Computed values

formula  symmetry  system  method  remark  result
Al5GaAs6  Cm, #8  -  HSE06@PBE  -  computed Eg 2.06 eV
WTeO6  Fm-3m  -  GGA-PBE  -  E_form -1.21 eV atom⁻¹
Cu3Au-type Au3Pd  -  -  LDA (VWN)  doubtful  density of states within about 0.2 eV of the Fermi energy 0.344 states/eV per atom
MoTiN2  Pmm2, #25  -  MACE-MPA-0 (machine-learned potential)  -  V/N 9.8 Å3/atom
CoBiO3  R3c, #161  -  GGA-PBEsol  -  length of lattice vector a 5.406 Å; unit cell dimension c 12.86 Å; D_calc 9.668 g/cm^3; ⟨dNN⟩ 2.008 Å; shortest Co–X distance (X in the first shell) 1.920 Å; maximum distance from Co to its first-shell neighbors 1.954 Å
Ti3Ru5  Im-3m  -  r²SCAN  -  magnetization M 0.29 μB per atom
AgPtMo3W3  Pmmm, #47  -  GGA-PBEsol  -  density of states within about 0.2 eV of the Fermi energy 0.667 states/eV per atom; G_Hill 119.6 GPa; Young's modulus (Voigt–Reuss–Hill average) 314.3 GPa; Poisson's ratio from the Hill-averaged bulk and shear moduli 0.314; aggregate compressional wave velocity VP 5.348 km s⁻¹; vt (polycrystal) 2.784 km s⁻¹
Ga2In5P4As3  R3m, #160  (11-20)-plane biaxial strain: +3%, cell clamped out of plane  GGA-PBE  -  elastic strain energy 18.38 meV atom⁻¹; mean in-plane stress σ∥ (positive = tensile) 3.564 GPa